DFT results

crystal	symmetry	case	theory	result
ordered In0.125Ga0.875Te0.5S0.5	P3m1	bromine at the tellurium position (site 2 of 4), substituted fraction x = 1/12	r2SCAN+D3(BJ)-ATM	substitution energy 0.30 eV
SrPd2Al	Pmmn	-	r2SCAN+rVV10	density of states within about 0.2 eV of the Fermi level 0.315 states/eV per atom